Simulation summary

With PET-OMat-S (machine-learned potential), we obtain for tetragonal MgZr3Co2 in P4/mmm, No. 123 an elastic stiffness coefficient c44 of 29.27 GPa, a ν (Hill average) of 0.363, a longitudinal acoustic velocity (polycrystalline average) of 4.360 km/s, a polycrystalline shear wave velocity of 2.024 km/s and a θ_D from elastic constants of 257.2 K.
Calculations on tetragonal WCoGe2Si2 in P4/mmm, No. 123 with PET-OMat-S (machine-learned potential) yield an elastic stiffness coefficient c44 of 56.84 GPa and a ν (Hill average) of 0.306.
With PET-MAD-S 1.6 (machine-learned potential), we obtain for tetragonal NbPd in P4/mmm, No. 123 an elastic stiffness coefficient c44 of 110.4 GPa, a ν (Hill average) of 0.310, a longitudinal acoustic velocity (polycrystalline average) of 5.378 km/s, a polycrystalline shear wave velocity of 2.821 km/s and a θ_D from elastic constants of 371.9 K.
With PET-OMAD-S (machine-learned potential), we obtain for ScZrN2 in R-3m an elastic stiffness coefficient c44 of 176.3 GPa, a ν (Hill average) of 0.207, a longitudinal acoustic velocity (polycrystalline average) of 8.588 km/s, a polycrystalline shear wave velocity of 5.220 km/s and a θ_D from elastic constants of 761.9 K.